## La2Ni2Au [Cmmm], Ba_La, x_Ba = 12.5%
r2SCAN+rVV10 results
electronic DOS in a window of about ±0.4 eV centered on the Fermi energy: 0.734 states/eV per atom

## Hf3Ta2Ge3 [P63/mcm]
DFT (LDA) results
electronic DOS in a window of about ±0.4 eV centered on the Fermi energy: 0.569 states/eV per atom

## Y3Pt8Cu [P1]
DFT-PBEsol results
electronic DOS in a window of about ±0.4 eV centered on the Fermi energy: 0.577 states/eV per atom

## CdSnS2 [P4/mmm], neutral H_i, 32-atom simulation cell
rev-vdW-DF2 results
electronic DOS in a window of about ±0.4 eV centered on the Fermi energy: 0.137 states/eV per atom